When a (11-20) slab of Ni3GeSi (P-6m2, No. 187) (film 11.4 angstroms in thickness) is calculated with LDA (remark: doubtful: it includes the strain energy of another functional's geometry), the specific surface energy is 1.92 J/m^2.

When the (11-20) surface of Mg3Y4Bi (R-3m) (8.0 Å film) is calculated with HSE06 (remark: doubtful: it includes the strain energy of another functional's geometry), the specific surface energy is 0.88 J/m^2.

When a (11-20) slab of CoRh4 (R-3m, No. 166) (film 7.9 angstroms in thickness) is calculated with PET-OMat-S (machine-learned potential), the specific surface energy is 2.29 J/m^2.

When a (010) slab of KCsC2 (Pnma, No. 62) (film 8.8 angstroms in thickness) is calculated with PET-MAD-S 1.6+D3(BJ) (machine-learned potential), the specific surface energy is 0.40 J/m^2.

We ran MACE-MPA-0 (machine-learned potential) on the (010) surface of Mn2PAs (Pmn21) (10.6 Å film) and found that its specific surface energy is 1.49 J/m^2.

We ran r2SCAN on a (100) slab of GaInZn2Sr (I4mm, No. 107) (film 4.4 angstroms in thickness) and found that its specific surface energy is 0.85 J/m^2.

We ran HISS on the (010) surface of TaCo (Cmcm) (4.1 Å film) (remark: doubtful: it includes the strain energy of another functional's geometry) and found that its specific surface energy is 3.26 J/m^2.

When a (11-20) slab of VCaGe3 (P63/mmc, No. 194) (film 12.3 angstroms in thickness) is calculated with HISS (remark: doubtful: it includes the strain energy of another functional's geometry), the specific surface energy is 1.35 J/m^2.

When a (110) slab of AuPd2Fe (P4/mmm, No. 123) (film 3.9 angstroms in thickness) is calculated with rMS-RPBEl (remark: doubtful: it includes the strain energy of another functional's geometry), the specific surface energy is 1.53 J/m^2.

When a (11-20) slab of CuNiSb2 (P-3m1, No. 164) (film 6.1 angstroms in thickness) is calculated with r2SCAN, the specific surface energy is 0.93 J/m^2.

We ran Stillinger-Weber (force field) on a (100) slab of cadmium telluride (Pnma, No. 62) (film 14.1 angstroms in thickness) and found that its specific surface energy is 0.16 J/m^2.

When a (100) slab of GaIn4P5 (I-4, No. 82) (film 9.1 angstroms in thickness) is calculated with HSE06, the specific surface energy is 1.01 J/m^2.